We ran optB88-vdW//rev-vdW-DF2 on the reaction ZrCp2Cl2* + Al(CH3)2* → ZrCp2Cl* + Al(CH3)2Cl* on Al-terminated D023-ZrAl3(110) (remark: this method puts whole depositions too far uphill) and found that its reaction energy for separately adsorbed reactants and products is -0.55 eV.

When the etch step *AsH + HCl(g) → Cl (on 1 Ga) + *AsH-H (HCl splitting its H-Cl bond) on OH/H-terminated GaAs(110) (OH on every top Ga, H on every top As) (1.35 nm^2 surface supercell) is calculated with rev-vdW-DF2//r2SCAN+rVV10 (remark: not checked against measurements; the surface is metastable, as it has a lower form), the ΔE$_{rxn}$ (separated reactants → product) is 0.00 eV.

When the CH$_{3}$CH(CH$_{3}$)NCCH$_{3}$* → CH$_{3}$CH(CH$_{3}$)NCCH$_{2}$* + H* step on the (001) face of Al/Cu-terminated η2-CuAl, indexed with b < c < a is calculated with r2SCAN+rVV10//rev-vdW-DF2 (remark: not checked against measurements), the reaction energy for separately adsorbed reactants and products is 0.26 eV.

When *SiF$_{2}$CH$_{3}$ → *SiFCH$_{3}$ + *F over Pt(111) is calculated with r2SCAN+rVV10//rev-vdW-DF2 (remark: not checked against measurements), the reaction energy for separately adsorbed reactants and products is 1.46 eV.

When CH$_{3}$CH$_{2}$I* decomposition to CH$_{3}$CHI* + H* over Rh(111) in the presence of coadsorbed ethylcyclopentadienyl (EtCp) at 1.9 nm⁻² (cell cross-section 1.57 nm^2) is calculated with optB88-vdW//rev-vdW-DF2 (remark: not checked against measurements), the reaction energy for separately adsorbed reactants and products is 0.45 eV.

We ran r2SCAN+rVV10//rev-vdW-DF2 on the reaction Al(EtCp)Cl* → AlCl* + (EtCp)* on Al-terminated NiAl(100) (remark: this method puts whole depositions too far uphill; an adsorbate's ring lies on the surface, and has nearly left its metal) and found that its reaction energy for separately adsorbed reactants and products is -0.96 eV.

When the reaction Hf(N(CH3)2)3(NH2)* + H* → Hf(N(CH3)2)2(NH2)* + HN(CH3)2* on Hf/N-terminated HfN(100) is calculated with RPBE//rev-vdW-DF2 (remark: this method puts whole depositions too far uphill), the reaction energy for separately adsorbed reactants and products is 1.24 eV.

When the reaction Si2H6* → SiH3SiH2* + H* on Ir(111) precovered with 2.5 Me-amd per nm² (1.61 nm² cell, Me-amd: N,N'-dimethylacetamidinate) is calculated with RPBE//rev-vdW-DF2 (remark: not checked against measurements; it may split as it lands; a bond is so stretched that an adsorbate may be little more than its pieces), the reaction energy for separately adsorbed reactants and products is -1.54 eV.